Computed values

Q: What does r2SCAN+rVV10 give for the etch step (*O)3SiF + HBr(g) → (*O)2SiBrF + *OH (HBr breaking the Si-O back bond) on noncrystalline SiO2 surface with 4.1 OH per 100 Å² (at the Si that starts bonded to F at 1.56, O at 1.61, O at 1.62 and O at 1.63 Å, whose 1.63 Å bond breaks, 1.45 nm² cell) (remark: one patch of a glass that a learned potential made; one site of one small amorphous model; the surface is metastable, as it has a lower form)?
A: The change in the slab's outward dipole per simulation cell from the unreacted surface to the products before desorption is -0.20 e Å.

Task: estimate the r2SCAN on r2SCAN+rVV10 geometries result for a Cl atom (bonded to Hf; one of 2 alike) of intact adsorbed HfCl4 on AlN(0001), with three F for every four top Al atoms (coverage 1.00 per nm²) (remark: the slab has an unscreened polarization field; a bond of the surface opens).
Answer: Bader effective charge of chlorine in the ground state -0.53 e, final-state Bader charge of Cl, including the core-hole charge 0.15 e and ΔN_Bader of the adsorbate (core-hole state minus ground state, overestimates charge transfer) 0.14

Q: What does r2SCAN give for the wurtzite polymorph of GaN with 4.17 vacancies per 100 cation sites charge-balanced by 4.17 vacancies per 100 N sites (stress-free, Ga46N46 cell, single domain) (remark: not checked against measurements)?
A: The piezoelectric stress constant e33 is 0.53 C m⁻², the piezoelectric stress constant e31 is -0.67 C m⁻², the piezoelectric stress constant e15 is -0.27 C m⁻² and the effective piezoelectric stress coefficient e31,f of a clamped film is -0.80 C m⁻².

Task: estimate the r2SCAN-D4/SMD//B3LYP-D4 result for the Si-O acid hydrolysis step in wet etching of Ga silicate with aqueous H3O⁺ (cluster model Si(OH)3-OGa(OH)2(H2O)) (3 further explicit waters, etchant at 1 mol/L, associative path) (remark: this method missed its lab check; includes the metal's uptake of water; the metal may hold too few waters; forms with a further bridge, which can be much lower, were left out).
Answer: ΔG of the reactant complex vs. separated reactants (25 °C) -17.8 kJ/mol, Gibbs free energy of the first intermediate (adduct) relative to the separated reactants at 25 °C 46.4 kJ/mol, relative free energy of the second transition structure (H transfer) at 25 °C, with the sum of the isolated reactants set to zero 38.3 kJ/mol, Gibbs free energy of the second intermediate (adduct) relative to the separated reactants at 25 °C 31.3 kJ/mol, G_rel of the 3rd TS (Si-O bond-breaking step, T = 25 °C, zero at isolated reactants) 37.1 kJ/mol and relative Gibbs energy of the post-reaction complex (25 °C, separated reactants as zero) 1.5 kJ/mol

Q: What does r2SCAN-D4//ωB97X-D3(BJ) give for the gas-phase dissociative electron attachment e⁻ + MnCp(OH) → Mn(OH) + Cp⁻ (remark: not checked against measurements)?
A: The thermodynamic threshold energy at 0 K is 1.40 eV.

Task: estimate the PBE0-D3(BJ) result for the gas-phase reaction Zn(dmap)2 + H2O → Zn(OH)(dmap) + Hdmap (dmap: 1-dimethylamino-2-propoxo) (remark: not checked against measurements; the saddle lies below the separated products; the reactants first form a complex; the barrier from the reactants' complex may be much higher).
Answer: ΔH^‡ at 298 K for one step, referenced to isolated reactants -30.2 kJ/mol and activation entropy at 298 K and 1 bar for a single step, relative to separated reactants -159 J/(mol K)

Task: estimate the HSE06 on r2SCAN geometries result for an O vacancy (charge +1; the missing O was bonded to 2 In and 1 Zn; nearest metals Zn at 1.7 Å, In at 2.1 Å, In at 2.1 Å, Zn at 2.9 Å and Zn at 3.2 Å) in a-InZnO (In:Zn = 1:2) (remark: not checked against measurements; a learned potential made the glass; this form is never the stable one in HSE06).
Answer: standard deviation of the full EPR spectrum due to In, Ga and H hyperfine splittings 79.4 mT, second-moment width √M2 of the full In, Ga and H ESR hyperfine envelope omitting the nucleus with the largest share of M2 17.8 mT and PR_spin (fraction of cell, ≈160 atoms) 0.081

Q: What does r2SCAN+rVV10 give for a single Mo adatom on the Ta(110) surface whose outermost layer is one-quarter Co (remark: not checked against measurements; the adatom is metastable, as it's lower once it enters or rearranges the surface; the slab's magnetism may be an artefact; the added element's arrangement is assumed)?
A: The adatom migration barrier for hopping in the most favourable direction is 1.647 eV and the barrier for replacement of a surface-layer atom by the adatom (exchange process) is 0.336 eV.

Q: What does LAK + Boltzmann transport with a constant relaxation time give for OsSi in Pm-3m (r2SCAN structure) (remark: the same calculation in r2SCAN missed its lab check on Hall coefficients for a constant mean free path; the mean Hall coefficient's sign depends on the scattering that is assumed)?
A: The normal Hall coefficient at 295 K (low field, negative for n-type conduction) is 1.44 ×10⁻¹⁰ m³/C.

Q: What does DD-PBE0 give for an O vacancy in amorphous Ga-Zn oxide (Ga:Zn = 1:1) (mean over samples, Fermi level at the conduction band minimum, against ½O2) (remark: a learned potential made the glass; not checked against measurements)?
A: The E_f at the most stable site (q = +2) is 4.17 eV and the E_f at the most stable site (q = 0) is 3.00 eV.

Q: What does ωB97M-V//ωB97X-D3(BJ) give for the dissociation of gas-phase GaCl2(OH2) on electron capture into neutral Cl and a loose fragment complex of overall formula GaCl(OH2)⁻ (remark: not checked against measurements)?
A: The thermodynamic threshold energy at 0 K is 1.99 eV.

Q: What does r2SCAN+rVV10 give for Ru(0001) under a methylated silica monolayer that faces it with 4 metal-bound oxygens per Si8O12 cell (a model of a low-k dielectric) (remark: an idealized interface)?
A: The shortest Ru-O distance is 2.19 angstrom, the shortest Ru-Si distance is 3.34 angstrom, the work function including the monolayer's own dipole is 3.59 eV and the Bader charge of the monolayer per cell is -2.44 e.

Q: What does CCSD(T)//ωB97X-D3(BJ) give for the gas-phase dissociative electron attachment e⁻ + SiF2(NH2)2 → SiF2(NH2)⁻ + NH2 (remark: not checked against measurements)?
A: The thermodynamic threshold energy at 0 K is 3.35 eV.

Q: What does PBEsol give for wurtzite GaN with 8.33% B on the cation sublattice ((0001) film at -2% biaxial strain, one quasi-random Ga44B4N48 cell, lowest unconstrained path found for polarization reversal in 48 formula units) (remark: not checked against measurements)?
A: The ΔEsw (switching barrier) is 120.6 meV per formula unit.

Task: estimate the HSE06 result for Ga(Si)-Al(Si) in diamond cubic elemental silicon in Fd-3m, #227 (in its lowest form at each charge).
Answer: min eig(Pij), elastic dipole tensor, q = -1, EF − E_VBM = 0 (positive for expansion) 0.8 eV, intermediate principal value of the force dipole tensor (elastic dipole, positive for dilation of the crystal) in the -1 charge state, EF at the valence band top 8.0 eV and largest elastic dipole eigenvalue at charge -1, Fermi energy at the valence-band maximum (positive if the lattice expands) 8.0 eV

Q: What does r2SCAN+rVV10//rev-vdW-DF2 give for cyclic C(O)CH2CHCHCHCHCHCH adsorbed on the Cu(111) surface (remark: the same calculation in rev-vdW-DF2 missed its lab check on binding energies)?
A: The free energy of adsorption with harmonic vibrational contributions at 200 °C and 10 Pa is -0.53 eV, the free energy of adsorption with harmonic vibrational contributions at 300 °C and 10 Pa is -0.23 eV and the free energy of adsorption with harmonic vibrational contributions at 400 °C and 10 Pa is 0.05 eV.

Task: estimate the B2GP-PLYP-D3(BJ)//ωB97X-D3(BJ) result for the gas-phase dissociation CClBr2I → CBr2I + Cl (remark: not checked against measurements).
Answer: bond strength (BDE, 0 K) 2.82 eV

Task: estimate the rev-vdW-DF2 result for NH2 adsorbed on θ-TaN(0001), with a full layer of NH in the places of the next N (coverage 1.12 per nm², intact) (remark: not checked against measurements; an idealized termination; at best metastable, as a reacted form is lower in r2SCAN+rVV10; a bond of the surface opens).
Answer: E_ads (negative for stable adsorption) -1.15 eV

Q: What does a collision-limit estimate on PBE0-D3(BJ) give for the gas-phase reaction SnH2(NCMe) → SnH2 + MeCN (NCMe: acetonitrile) (remark: not checked against measurements)?
A: The log10 k∞ (s⁻¹), upper bound, 200 °C is 9.4, the log10 k∞ (s⁻¹), upper bound, 300 °C is 10.7 and the log10 k∞ (s⁻¹), upper bound, 400 °C is 11.5.

Task: estimate the optB88-vdW//rev-vdW-DF2 result for SiI3N(C(CH3)(NCH3))(CH3)(ads) on Ni2Si(100) with Ni surface termination (δ phase, axis convention b < a < c) (remark: the same calculation in rev-vdW-DF2 missed its lab check on binding energies; a lower, chelated state may have been missed; some starts fell apart, so it may be short-lived).
Answer: free energy of adsorption with harmonic vibrational contributions at 200 °C and 10 Pa -0.49 eV, free energy of adsorption with harmonic vibrational contributions at 300 °C and 10 Pa -0.15 eV and free energy of adsorption with harmonic vibrational contributions at 400 °C and 10 Pa 0.18 eV

Q: What does rev-vdW-DF2//r2SCAN+rVV10 give for the reaction O-H* + Hf(NEtMe)4 → O-Hf(NEtMe)3* + HNEtMe (Hf(NEtMe)4 = tetrakis(ethylmethylamido)hafnium) on hydroxylated monoclinic ZrO2(-111), with 4.5 bridging OH per nm² (1.33 nm² cell) (remark: r2SCAN+rVV10 missed its lab check on barriers)?
A: The apparent activation energy relative to the separated reactants is -1.47 eV.

Q: What does rev-vdW-DF2 on r2SCAN+rVV10 geometries give for the reaction Si-C + H2 → Si-H + H-C of one molecule with one Si-C bond in a-SiC:H (42 at.% H, Si40C44H60) (mean over 3 typical bonds) (remark: the same calculation in r2SCAN+rVV10 missed its lab check on reaction energies; the glass is a bond-switching model)?
A: The energy of reaction from the separated gas molecule and glass, negative when energetically favored is 0.66 eV.

Q: What does binary-encounter-Bethe (BEB) theory on Hartree-Fock orbitals with an ωB97M-V threshold give for gaseous C2F5CH2OH (name: 2,2,3,3,3-pentafluoro-1-propanol) (remark: not checked against measurements)?
A: The electron-impact TICS at 100 eV is 10.9 Å², the electron-impact TICS at 200 eV is 10.1 Å², the electron-impact TICS at 500 eV is 6.74 Å² and the electron-impact TICS at 1000 eV is 4.30 Å².

Q: What does LDA give for Sn-substituted brookite TiO2 (1 Sn replacing Ti per 8 formula units) (stress-free) (remark: the same calculation in r2SCAN+rVV10 missed its lab check; these methods wrongly put other TiO2 phases below rutile; the brookite cell's phonons weren't tested)?
A: The ΔE vs. rutile is -10.2 meV per formula unit.